[r2SCAN with semicore states] amorphous gallium-zinc oxide (2:1 Ga:Zn), O atom (bonded to 2 Ga and 1 Zn at 1.83 to 1.94 Å), quenched sample no. 2, free of defects (remark: such values missed their lab check; a learned potential made the glass): electric quadrupole coupling constant C_Q of the O-17 nucleus = 2.96 MHz
[HSE06] gallium(III) arsenide, defect pair of an As monovacancy and a H interstitial, charge -1, spin 1/2, about C1 symmetry, nucleus: Ga with 4 As at 2.45 to 2.46 Å, 4.14 Å from the atom with the most spin (remark: this charge is never the stable one; the isotropic part lacks core polarization): gallium-69 hyperfine parameter along the principal axis of weakest coupling = 108 MHz, intermediate-magnitude principal value of the ⁶⁹Ga hyperfine tensor = 110 MHz, largest-magnitude principal value of the ⁶⁹Ga hyperfine tensor = 130 MHz
[r2SCAN+rVV10] (2×1) phase of H-covered Si(001), reaction SiH2(g) + H* → SiH3* (insertion in a surface bond) at a surface Ge atom next to Ge, 2.36 nm² surface cell (remark: a structure isn't fully relaxed): ZPE(product) − ZPE(separated reactants) = 0.16 eV
[r2SCAN] crystalline germanium (Fd-3m) doped to 1.4×10²¹ cm⁻³ with substitutional indium (3.12 atomic percent), neutral dopants arranged periodically, fixed undoped r2SCAN cell, without spin-orbit interaction, Ec evaluated at L (remark: not checked against measurements): Fermi level position below the valence band maximum of the undoped host at the same hole concentration with a jellium background = 0.492 eV
[ωB97M-V/SMD//B3LYP-D4] cleavage of the Si-N bond in Si(NHSiH₃)₂(NH₂)-NH₂ (a Si3N4 model cluster) by aqueous F⁻, with 3 extra explicit water molecules and 1 M etchant, via an associative route (remark: this method missed its lab check): electronic energy of the product complex relative to the isolated reactants = -90.6 kJ/mol
[r2SCAN] amorphous oxide with a metal composition of In:Ga:Zn = 5:1:6, O atom (bonded to 2 In and 2 Zn; 2.40 Å from the defect) at an O vacancy holding two H (charge 0; as two H on metals; the missing O was bonded to 1 In, 1 Ga and 1 Zn; nearest metals Zn at 1.9 Å, Ga at 1.9 Å, In at 2.3 Å, Zn at 3.4 Å and Zn at 3.5 Å) (remark: not checked against measurements; a learned potential made the glass; with the core hole its sign may differ): initial-state contribution to the O 1s binding energy shift from the average over O atoms in the defect-free film = -0.43 eV, initial-state ΔBE(O 1s) vs. the same atom without the defect = 0.06 eV
[HSE06 ΔSCF on r2SCAN geometries] amorphous In-Ga-Zn oxide (In:Ga:Zn = 1:1:2), O atom (neighbours Zn at 1.88 Å (which has 3 O), Zn at 2.09 Å (4 O), In at 2.13 Å (5 O), In at 2.26 Å (6 O); 2.23 Å from the defect) at an O vacancy (charge +2; the missing O was bonded to 1 Ga and 2 Zn; nearest metals Zn at 1.9 Å, Zn at 2.1 Å, Ga at 2.6 Å, Ga at 3.1 Å and Zn at 3.2 Å) (remark: not checked against measurements; a learned potential made the glass; without the cell's charged background, about 0.2 eV higher per unit of positive charge): O 1s core-level shift (CLS) from the mean O binding energy in the pristine film = 0.06 eV
[r2SCAN+rVV10] polar o-Hf₀.₅Zr₀.₅O₂ with 3.12% of the cations replaced by Mg and 1.56% of the O sites left vacant as compensation, (111) film, -3% biaxial strain, Zr₁₆Hf₁₅MgO₆₃ SQS cell, homogeneous polarization switching via Pbcm with O crossing the cation planes: average volume per cation in the transition-state structure = 31.91 Å^3, calculated bandgap (at the transition state) = 3.97 eV
[r2SCAN] a-InGaZnO₄ (cooling rate 270 K/ps), 24 Zn atoms, quenched sample no. 4, free of defects (remark: such values missed their lab check; a learned potential made the glass): mean abs(C_Q) of Zn-67 over all sites = 24.8 MHz, mean absolute ⁶⁷Zn quadrupolar coupling constant C_Q over the 17 sites coordinated by 4 O atoms = 24.4 MHz, mean absolute ⁶⁷Zn quadrupolar coupling constant C_Q over the 5 sites coordinated by 5 O atoms = 23.5 MHz
[transition-state theory on optB88-vdW//r2SCAN+rVV10] clean W(110), reaction [I]* + MoCl5 → Cl* + [I]MoCl4* at a full inhibitor layer of iodoethane (bound by EtI → C2H4* + I* + ½ H2; 2.7 per nm²), 1.48 nm² periodic slab, gas held at 10 Pa (remark: not checked against measurements; the adsorbed precursor is ionized, so this holds only at about one per cell; the product can fall back, so it assumes a further step that takes 1 s; with estimated vibrations): log10(r_net / s⁻¹) per site at 250 °C, competing reactions neglected = -4.4, log10(r_net / s⁻¹) per site at 400 °C, competing reactions neglected = -5.9, log10(r_net / s⁻¹) per site at 550 °C, competing reactions neglected = -7.5
[PBEsol on rescaled r2SCAN geometries] elemental silver (Fm-3m), free-standing (110) nanofilm (thickness 0.73 nm), 5 monolayers: density of states at the Fermi level = 0.275 states/(eV atom)
[r2SCAN with half a core hole] amorphous In-Ga-Zn oxide (In:Ga:Zn = 2:1:1), hydroxyl's O at interstitial H (charge +1) (remark: such values missed their lab check; a learned potential made the glass; some sites aren't minima in HSE06; some sites include a lasting rearrangement of the glass): highest O K-edge XAS centroid among 16 sites (528–548 eV window, 1 eV broadening, aligned to the experimental peak of ZnO) = 540.95 eV, 1σ(E_centroid) for O K-edge XAS over 16 sites = 0.37 eV, shift in the O K-edge absorption threshold from that of the same atom with no defect, average of 16 sites = 2.06 eV, edge-onset shift ΔE in the O K-edge absorption spectrum versus the same atom in the defect-free host, lowest of 16 sites = 1.53 eV, O K-edge XANES onset shift vs. the same atom without the defect (max of 16 sites) = 2.71 eV, 1σ scatter of the energy shift of the O K-edge XAS onset over 16 sites = 0.35 eV
[rev-vdW-DF2] CH₂NH₂ adsorbed on C54-TiSi₂(111) with Si termination: shortest C–Si bond length between adsorbate and surface = 1.92 Å, shortest N–Ti bond length between adsorbate and surface = 2.32 Å, adsorbate C–H bond length = 1.10 Å, adsorbate C–N bond length = 1.49 Å, maximum N–H bond distance in the adsorbate = 1.03 Å
[HSE06] monoclinic HfO2 (P21/c), interstitial N next to interstitial N, charge -1, spin 1/2, about Ci symmetry, nucleus: O with 4 Hf at 2.13 to 2.24 Å, 3.97 Å from the atom with the most spin, mean of 2 alike: ¹⁷O principal hyperfine coupling constant (smallest in magnitude) = -1.75 MHz, ¹⁷O principal hyperfine coupling constant (middle by magnitude) = -1.87 MHz, ¹⁷O A-tensor eigenvalue of largest magnitude = -5.18 MHz, core-polarisation term of the isotropic ¹⁷O HFCC = 0.80 MHz
[HSE06 on r2SCAN geometries] amorphous indium-gallium oxide (1:2 In:Ga), In atom (neighbours O at 2.14, 2.16, 2.20, 2.35 and 2.54 Å; nearest metal In at 3.05 Å; 2.26 Å from the defect) with the most spin in its sphere at an O vacancy (charge +1; the missing O was bonded to 4 In; nearest metals In at 2.2 Å, In at 2.3 Å, In at 2.3 Å, Ga at 3.3 Å and Ga at 3.6 Å) (remark: not checked against measurements; a learned potential made the glass; it may ionize in a larger cell; this method's Ga and In couplings were 30 to 70% too small in two measured radicals; the isotropic part lacks core polarization; this form is never the stable one in HSE06): isotropic hyperfine parameter a for In-115 = 2717 MHz, ¹¹⁵In A-tensor principal value (smallest by absolute value) = 2673 MHz, A_mid(¹¹⁵In) (hyperfine principal value of intermediate magnitude) = 2675 MHz, largest-magnitude principal value of the ¹¹⁵In hyperfine tensor = 2805 MHz
[r2SCAN] O vacancy near the interface of SiO₂ on the polar faces of 4H-SiC, amorphous SiO₂ on 4H-SiC(000-1) (C face), interface no. 2, 5.3 Å from the interface into the SiO₂, site with 2 Si nearest neighbours (remark: one site in one model; shallow levels aren't counted): stable charge state in the p-type limit (EF at the top of the 4H-SiC valence band) = 2 e, stable defect charge in the n-type limit (EF = E_CBM) of 4H-SiC = 0.00 e
[HSE06 ΔSCF on r2SCAN geometries] sapphire (aluminium oxide), defect pair of an O self-interstitial and an O self-interstitial, charge -2, atom: O with 4 Al at 1.86 to 1.91 Å and 5 O at 2.22 to 2.39 Å, part of the defect (remark: such values missed their lab check): O 1s core-level shift (CLS) referenced to the ideal bulk crystal = -2.06 eV
[r2SCAN+rVV10] α-arsenic(III) telluride (C2/m), Cr at the As position, 4i Wyckoff site, 6 Te neighbours, mean distance 2.87 Å: minimum Cr–Te interatomic distance in charge state 0 = 2.70 Å, off-centre displacement of the Cr atom at charge 0 = 0.12 Å
[PBEsol ΔSCF on r2SCAN+rVV10 geometries] a-SiO₂ with OH coverage of 4.1 nm⁻², C atom (in C4H11OSi; bonded to 3 H and C) of the adsorbed product of the step O-H* + SiMe3(OEt) → O-SiMe2(OEt)* + CH4, θ = 0.69 nm⁻² (remark: its lab check passed, but had no case like this; one small patch, and a learned potential made the glass; the surface is metastable, as it has a lower form; the product may have lower forms): binding energy Eb of the carbon 1s level with respect to the vacuum level of the surface without adsorbates (calibrated to one measured line) = 290.39 eV
[r2SCAN ΔSCF on r2SCAN+rVV10 geometries] bare tetragonal SrTiO3(001), TiO2-ended, surface O atom (bonded to 2 Ti and 2 Sr; level with the surface's top heavy atom; one of 16 alike) (remark: its lab check passed, but had no case like this; the real surface's full reconstruction is left out): O 1s photoelectron peak position on a vacuum-referenced binding-energy scale calibrated with one experimental line = 533.84 eV, O 1s BE shift from the substrate signal = -0.31 eV, initial-state component of the O 1s binding energy shift with respect to the substrate line = -0.41 eV, O 1s core-level shift from the substrate line (final-state part only) = 0.10 eV
[PBEsol + Landauer transport] S_Al substitution at the (112)[1-10] STGB in θ-CuAl₂, 1.21 solute atoms/nm² (remark: the same calculation in r2SCAN missed its lab check on pure metals' clean boundaries; may include another fault beside the boundary; a lower structure may exist; may not be converged): increase in resistance-area product over the clean boundary = 0.156 fΩ m², specific resistance = 0.672 fΩ m², mean reflection coefficient for electrons = 40.9 %, Landauer conductance per unit area = 0.6080 ×10¹⁵ S/m²
[optB86b-vdW on r2SCAN geometries] tantalum monocarbide (Fm-3m), vacancy-assisted Ag migration, substitutional on the C site, paired with V_C (remark: the same calculation in r2SCAN missed its lab check): extrinsic diffusion activation energy (fixed vacancy concentration) = 3.17 eV
[r2SCAN+rVV10 on rescaled r2SCAN geometries] Ni3Al (Pm-3m), neutral Al vacancy, removed Al referred to the pure element (remark: not checked against measurements; run without spin, though r2SCAN would give the crystal moments): E_form = 3.95 eV
[PBEsol + Boltzmann transport with a constant mean free path] ScNiSi₃ (Cmmm), DFT-r2SCAN optimised structure, c0 < a0 < b0 (remark: the same calculation in r2SCAN missed its lab check; a component's sign depends on the scattering that is assumed; so anisotropic that a polycrystal's value can lie far from the mean): low-field ordinary Hall constant at 295 K for a field applied along the a direction (positive if hole-like) = -0.815 ×10⁻¹⁰ m³/C, ordinary Hall effect (OHE) coefficient in a weak b-axis magnetic field at 295 K (negative for electrons) = 4.32 ×10⁻¹⁰ m³/C, low-field ordinary Hall coefficient RH at 295 K for B ∥ c = -2.74 ×10⁻¹⁰ m³/C, 295 K ordinary Hall coeff. (low field, avg. over directions, − for electrons, + for holes) = 0.255 ×10⁻¹⁰ m³/C
[RPBE//rev-vdW-DF2] CH₃CH₂CH₂CH₂ adsorbed at the Ru/Si-terminated (110) face of CsCl-type RuSi (remark: the same calculation in rev-vdW-DF2 missed its lab check): reaction energy of formation from gaseous CH₄ and gaseous H₂ = 3.61 eV
[r2SCAN+rVV10] one Ga atom on free-standing graphene with a four-atom hole (one C and its three neighbours) (remark: this method missed its lab check): Eb at the lowest-energy site, relative to the free atom (positive = bound) = 2.54 eV, transition-state energy for penetration relative to the free atom = -0.77 eV, energy of the Ga atom at its global minimum site, bulk Ga as reference = 0.49 eV, transition-state energy for passing through the sheet, relative to bulk Ga = 2.26 eV, ΔE at the most stable site, relative to an adatom on the defect-free sheet = -1.56 eV, energy of the penetration transition state referenced to the adatom on the pristine sheet = 0.21 eV
[ωB97M-V//ωB97X-D3(BJ)] gas-phase ion-pair formation e⁻ + Htriaz → CH3CHNNNHCH(CH3)2⁺ + CH3⁻ + e⁻, parent molecule: 1,3-diisopropyltriazene (remark: not checked against measurements): minimum energy thermochemically required for the reaction at 0 K = 9.11 eV
[transition-state theory on r2SCAN+rVV10] clean Cu(111), reaction Hf(NMe2)4 → Hf(NMe2)3* + NMe2* (Hf(NMe2)4 = tetrakis(dimethylamido)hafnium) at a full inhibitor layer of ethanol (bound by EtOH → C2H5O* + ½ H2; 4.7 per nm²), less one molecule per cell,, 1.48 nm² periodic slab, gas held at 10 Pa (remark: not checked against measurements; a product has no bond to the surface, and might desorb; an unconfirmed saddle; includes a rearrangement of the surface; the inhibitors move aside, over an unknown barrier; the product can fall back, so it assumes a further step that takes 1 s; with estimated vibrations): log10(r_net / s⁻¹) per site at 150 °C, competing reactions neglected = -7.2, log10(r_net / s⁻¹) per site at 250 °C, competing reactions neglected = -9.4, log10(r_net / s⁻¹) per site at 350 °C, competing reactions neglected = -10.8
[rev-vdW-DF2] SiBrI₂(a) → SiI₂(a) + Br(a) on the Si-terminated (112) face of the tetragonal polymorph of MoSi₂ (remark: not checked against measurements; a pose with a barely broken bond is lower): reaction energy at infinite separation of the adsorbed species = -0.48 eV
[a collision-limit estimate on ωB97M-V//PBE0-D3(BJ)] gas-phase reaction [Hf(OiPr)4]2 → 2 Hf(OiPr)4 (remark: not checked against measurements): upper-limit estimate of log10(k∞ / s⁻¹) at T = 200 °C = 5.9, upper-limit estimate of log10(k∞ / s⁻¹) at T = 300 °C = 9.2, upper-limit estimate of log10(k∞ / s⁻¹) at T = 400 °C = 11.5
[harmonic transition-state theory on r2SCAN+rVV10//rev-vdW-DF2] bond scission of adsorbed SiH₂Cl₂ that gives SiHCl₂* and H* on ruthenium (0001) (remark: the same calculation in rev-vdW-DF2 missed its lab check on barriers; it probably has a faster way to split; no saddle, as the path falls straight to the products; a reactant or product has no intact minimum): log₁₀(k_−1/s⁻¹), reverse step, per site with θ = 1 for each reacting adsorbate, T = 300 °C = -12.6
[harmonic transition-state theory on RPBE//rev-vdW-DF2] SiClF₃* → SiF₃* + Cl* on the Si-terminated NbSi₂(10-12) surface: log₁₀(k_−1/s⁻¹), reverse step, per site with θ = 1 for each reacting adsorbate, T = 300 °C = 1.3, log10 of the reactive sticking probability at 300 °C = -11.2